HSE06 ΔSCF on r2SCAN+rVV10 geometries gives a C atom (bonded to O and 2 C; one of 2 alike) of intact adsorbed acetylacetone (enol) on bare, unpassivated (111) Cu2O (surface coverage 0.81 nm⁻²) (remark: its lab check passed, but had no case like this; another termination may be more stable; the surface is metastable, as it has a lower form; includes a rearrangement of the slab; less sure, as electrons probably drifted into a level that the hole pulls down) a BE(C 1s) relative to E_vac of the surface prior to adsorption (single-line experimental calibration) of 292.24 eV.
r2SCAN ΔSCF on r2SCAN+rVV10 geometries gives a C atom (in a molecule with no bond to the surface; bonded to O and Ru; one of 3 alike) of intact adsorbed tricarbonyl(1,3-cyclohexadiene)ruthenium on hydroxylated (0001) surface of α-Al2O3 with a bridging OH density of 15.3 nm⁻² (surface coverage 0.73 nm⁻²) (remark: its lab check passed, but had no case like this; less sure, as electrons probably drifted into a level that the hole pulls down) a BE(C 1s) relative to E_vac of the surface prior to adsorption (single-line experimental calibration) of 292.14 eV.
r2SCAN ΔSCF on r2SCAN+rVV10 geometries gives a C atom (bonded to 2 H, C and Zn; one of 2 alike) of intact adsorbed ZnEt2 on InGaZnO4 (amorphous, 6.9 surface OH per nm²) (surface coverage 0.43 nm⁻²) (remark: its lab check passed, but had no case like this; one small patch, and a learned potential made the glass; the surface is metastable, as it has a lower form) a BE(C 1s) relative to E_vac of the surface prior to adsorption (single-line experimental calibration) of 288.22 eV.
RPBE ΔSCF on r2SCAN+rVV10 geometries predicts that a C atom (bonded to F and 2 C) of intact adsorbed hexafluorobutadiene on bare cubic TaN(100), distorted (coverage 0.65 per nm²) (remark: its lab check passed, but had no case like this; the thin slab distorts; the surface is metastable, as it has a lower form; the slab is probably too thin, so it may be 0.4 eV off; at best metastable, as a reacted form is lower) has an E_B(C 1s) (E_F = 0, calibrated to one experimental line) of 286.72 eV.
r2SCAN ΔSCF on r2SCAN+rVV10 geometries gives a C atom (in C6H15O6Si; bonded to 2 H, O and C; one of 2 alike) of the adsorbed product of the step O-Si(OEt)3* + O3 → O-Si(OEt)2(OCHMe-OOOH)* (earlier: Si(OEt)4 binds at O-H and loses OEt as EtOH) on α-cristobalite SiO2(101) with 4.9 single silanols per nm² (coverage 0.61 per nm²) (remark: its lab check passed, but had no case like this; the product may have lower forms) a BE(C 1s) relative to E_vac of the surface prior to adsorption (single-line experimental calibration) of 292.37 eV.
r2SCAN ΔSCF on r2SCAN+rVV10 geometries predicts that a C atom (bonded to 2 H, C and S) of intact adsorbed EtSH on chlorinated rutile TiO2(110), with 2.6 terminal Cl and 2.6 bridging Cl per nm² (coverage 0.87 per nm²) (remark: its lab check passed, but had no case like this) has a BE(C 1s) relative to E_vac of the surface prior to adsorption (single-line experimental calibration) of 291.22 eV.
r2SCAN ΔSCF on r2SCAN+rVV10 geometries gives a C atom (bonded to H, 2 C and Co; one of 4 alike) of intact adsorbed CoCp2 on bare, unpassivated (110) RuAl (surface coverage 1.00 nm⁻²) (remark: its lab check passed, but had no case like this; partly dissociated, with a bond stretched by over 18%; may be in another magnetic state; at best metastable, as a reacted form is lower) an E_B(C 1s) (E_F = 0, calibrated to one experimental line) of 283.90 eV.
PBEsol ΔSCF on r2SCAN+rVV10 geometries predicts that a C atom (bonded to H, N and 2 C; one of 2 alike) of intact adsorbed SiH3(NiPr2) on bare β-Si3N4(0001) (coverage 0.67 per nm²) (remark: its lab check passed, but had no case like this; the surface is metastable, as it has a lower form; at best metastable, as a reacted form is lower) has a BE(C 1s) relative to E_vac of the surface prior to adsorption (single-line experimental calibration) of 292.24 eV.
r2SCAN ΔSCF on r2SCAN+rVV10 geometries gives a C atom (bonded to H and 2 C; one of 4 alike) of intact adsorbed MgCp2 on ZrO2(-111) (monoclinic, clean surface) (surface coverage 0.75 nm⁻²) (remark: its lab check passed, but had no case like this; partly dissociated, with a bond stretched by over 18%) a BE(C 1s) relative to E_vac of the surface prior to adsorption (single-line experimental calibration) of 289.07 eV.
RPBE ΔSCF on r2SCAN+rVV10 geometries gives a C atom (bonded to 3 H and C) of intact adsorbed HNEtMe on Ir(111), with a quarter layer of O in fcc hollows (2×2) (coverage 0.98 per nm²) (remark: its lab check passed, but had no case like this; the hole is probably overscreened in this small cell) an E_B(C 1s) (E_F = 0, calibrated to one experimental line) of 285.19 eV.
PBEsol ΔSCF on r2SCAN+rVV10 geometries predicts that a C atom (bonded to 3 H and N; one of 6 alike) of intact adsorbed Al(NMe2)3 on (0001) surface of ruthenium with every fcc hollow occupied by one hydrogen atom (surface coverage 0.99 nm⁻²) (remark: its lab check passed, but had no case like this; a bond of the surface opens) has an E_B(C 1s) (E_F = 0, calibrated to one experimental line) of 284.95 eV.
r2SCAN ΔSCF on r2SCAN+rVV10 geometries predicts that a C atom (in C6H14N; bonded to H, N and 2 C; one of 2 alike) of the adsorbed product of the step SiH3(NiPr2) → SiH3* + NiPr2* on bare, unpassivated (100) TiN (surface coverage 0.86 nm⁻²) (remark: its lab check passed, but had no case like this; the product may have lower forms; the hole is probably overscreened in this small cell) has an E_B(C 1s) (E_F = 0, calibrated to one experimental line) of 286.38 eV.
PBEsol ΔSCF on r2SCAN+rVV10 geometries predicts that a C atom (bonded to 3 H and Al; one of 2 alike) of intact adsorbed AlHMe2 on Si(100)-(2×1):Cl with Cl–Si–Si–Cl dimers (surface coverage 0.85 nm⁻²) (remark: its lab check passed, but had no case like this; at best metastable, as a reacted form is lower) has a BE(C 1s) relative to E_vac of the surface prior to adsorption (single-line experimental calibration) of 288.18 eV.
r2SCAN ΔSCF on r2SCAN+rVV10 geometries predicts that a C atom (bonded to 3 H and C; one of 2 alike) of intact adsorbed iPrOH on hydroxylated m-HfO2(001) at a bridging OH coverage of 7.6 nm⁻² (surface coverage 0.95 nm⁻²) (remark: its lab check passed, but had no case like this) has a BE(C 1s) relative to E_vac of the surface prior to adsorption (single-line experimental calibration) of 290.49 eV.
PBEsol ΔSCF on HSE06 geometries gives an added C atom (bonded to 3 H at 1.08 to 1.09 Å and 1 Si at 1.86 Å; 0.3 Å into the amorphous SiO2 from the Si0.75Ge0.25/SiO2 interface at the channel's upper face) at a Si dangling bond (backed by one Ge, one O and one Si) with added CH3 (charge 0; 0.2 Å into the amorphous SiO2 from the Si0.75Ge0.25/SiO2 interface at the channel's upper face) in a stack of HfO2/SiO2 on strained Si0.75Ge0.25(001) with the in-plane lattice constant of Si (remark: atoms' shifts narrowly missed their lab check; one small model of the interface; the alloy is an ordered stand-in) a carbon 1s core-electron binding energy (ref. Si0.75Ge0.25 VBM, single-line experimental calibration) of 283.66 eV.
PBEsol ΔSCF on r2SCAN+rVV10 geometries gives a C atom (in C2H3O2; bonded to 2 O and C) of the adsorbed product of the step OH* + AcOH → OAc* + H2O on hydroxylated (0001) surface of wurtzite ZnO with 5.6 bridging OH groups per nm² (surface coverage 0.92 nm⁻²) (remark: the slab has an unscreened polarization field; the slab's own field lowers the top's lines by roughly 0.2 eV against the substrate's; the product may have lower forms; less sure, as electrons probably drifted into a level that the hole pulls down) a BE(C 1s) relative to E_vac of the surface prior to adsorption (single-line experimental calibration) of 291.68 eV.